intermetallic RhAl (space group Pm-3m, #221), randomly distributed H interstitials, concentration of 11.8 per 100 host sites by LDA on PBEsol geometries → DOS at EF 0.37 states/(eV atom)
Ag (space group Fm-3m), free-standing 1.19 nm thick (111) film, 5 atomic layers by PBEsol + non-self-consistent spin-orbit coupling on rescaled r2SCAN geometries → DOS at EF 0.277 states/(eV atom)
HfSi2 (space group Cmcm), randomly placed Hf atoms on Si sites, 5.9 per 100 lattice sites, or 9% of the Si sites by LDA on PBEsol geometries (remark: many defects may have changed form on relaxing; a cell changed shape, which a film might not allow) → DOS at EF 0.32 states/(eV atom)
ruthenium silicide RuSi (space group Pm-3m, #221), random vacancies on the Ru sublattice, concentration 6% on the ruthenium sublattice, 2.8 per 100 sites overall by LDA on PBEsol geometries → DOS at EF 0.21 states/(eV atom)
NiSi (space group Pnma), randomly placed Pt atoms on Ni sites, 12.0 per 100 lattice sites, or 24% of the Ni sites by r2SCAN on PBEsol geometries → DOS at EF 0.26 states/(eV atom)
intermetallic Al₃Sc (space group Pm-3m, #221), randomly distributed H interstitials, concentration of 5.8 per 100 lattice sites, initially placed at the site identified by a DFT search by r2SCAN on PBEsol geometries (remark: the interstitials may not be on their most stable site) → DOS at EF 0.30 states/(eV atom)
Pt (space group Fm-3m, #225), unsupported Ø 0.74 nm nanowire with [110] axial orientation, made, 8 atoms per unit cell by r2SCAN on rescaled PBEsol geometries (remark: functionals differ widely on its moments; another spin state competes) → DOS at EF 1.55 states/(eV atom)
molybdenum phosphide MoP (space group P-6m2, #187), free-standing (0001) nanofilm (thickness 0.48 nm), 3 atomic planes, top and bottom surfaces terminated by molybdenum by r²SCAN → DOS at EF 0.824 states/(eV atom)
cobalt silicide CoSi₂ (space group Fm-3m, #225), free-standing (110) nanofilm (thickness 0.75 nm), 4-atomic-layer-thick film by RPBE on rescaled r2SCAN geometries → DOS at EF 0.610 states/(eV atom)
titanium silicide TiSi₂ (space group Fddd, #70), unsupported Ø 0.47 nm nanowire with [100] axial orientation, made, a < b < c setting, 6 atoms per wire unit cell, composition Ti₂Si₄ by PBEsol on rescaled r2SCAN geometries (remark: partly reconstructed from the ideal cut; another spin state competes) → DOS at EF 0.727 states/(eV atom)
intermetallic NiAl (space group Pm-3m, #221), unsupported Ø 1.46 nm nanowire with [110] axial orientation, made, 58-atom Al₂₉Ni₂₉ repeat unit by RPBE on rescaled r2SCAN geometries (remark: a slightly lower magnetic state may exist) → DOS at EF 0.581 states/(eV atom)
Al (space group Fm-3m), randomly placed interstitial O atoms, 2.9 per 100 lattice sites by LDA on PBEsol geometries → DOS at EF 0.39 states/(eV atom)